HfTiV10 [C2/m, No. 12]; HSE06 (remark: doubtful: the cell and its end members may not have kept one structure); enthalpy of mixing ΔH_mix from the Cmmm end members TiV5 and HfV5: 1.896 meV atom⁻¹